Task: estimate the r2SCAN+D3(BJ) result for Br1 H2 I3 Y2 (#187) (ordered P3m1 structure with 15% unlike-atom pairs).
Answer: average volume per atom 25.5 Å³ per atom

Q: What does r2SCAN give for Au1 Cs3 K2 P2 (#166)?
A: The average volume per atom is 34.8 Å³ per atom.

Task: estimate the LDA result for Au1 Bi1 In2 (#160).
Answer: density of states N(E) averaged over approximately E_F ± 0.2 eV 0.400 states/eV per atom and mean magnitude of the group velocity on the Fermi surface 8.781 10⁵ m/s

Q: What does GW (G0W0 from PBEsol) give for Ga3 Sb1 Se4 Te2 (#8) (+1.6% uniaxial deformation along [100])?
A: The computed bandgap energy is 1.34 eV.

Task: estimate the optB88-vdW result for P2 Pd1 Rh1 Zr4 (#6) (remark: doubtful: it includes the strain energy of another functional's geometry).
Answer: E_f -1.02 eV atom⁻¹

Task: estimate the vdW-DF3-opt1 result for C7H11NO4 (P21) (at 2 GPa).
Answer: computed bandgap energy 4.45 eV

Q: What does r2SCAN give for Ge3 N4 O2 Si1 (#1) ((001)-plane biaxial strain: +1.5%) (remark: doubtful: two programs disagree under PBEsol)?
A: The total energy per atom referenced to zero strain is 4.086 meV/atom.

Q: What does LDA give for VAu5Ag2 (I4/mmm)?
A: The computed bandgap energy is 0.00 eV.

Q: What does PET-OMAD-S (machine-learned potential) give for Al1 As8 Ga4 In3 (#6)?
A: The compression modulus is 59 GPa.

Q: What does SevenNet-l3i5 (machine-learned potential) give for B1 Si1 Ti3 (#63)?
A: The E_f is -0.65 eV atom⁻¹.

Task: estimate the r2SCAN result for B1 Sn3 Ti5 (#193).
Answer: mass density 6.533 g/cc, mean distance to the closest neighbouring atom 2.547 Å, lattice parameter a 8.089 Å, length of lattice vector c 5.438 Å and mean distance between the Ti site and its first-shell neighbors 2.655 Å

Task: estimate the SevenNet-l3i5 (machine-learned potential) result for Cd6 Ni1 (#148).
Answer: G_VRH 5.15 GPa, Hill-averaged Young's modulus 15.00 GPa, single-crystal elastic constant C11 66.40 GPa, single-crystal elastic constant C12 57.07 GPa, single-crystal elastic constant C13 51.75 GPa and single-crystal elastic constant C33 61.35 GPa